Computed values

formula  symmetry  case  theory  remark  result
half-Heusler YPdSb  F-43m  -2.4% biaxial strain in the (001) plane  optB86b-vdW  doubtful: the gap is so narrow that the bands may be crossed or inverted  calculated E<sub>g</sub> 0.1 eV
PtNb<sub>7</sub>  I4/mmm, #139  -  r2SCAN  -  electronic density of states near the Fermi level (within about 0.2 eV) 0.739 states/eV per atom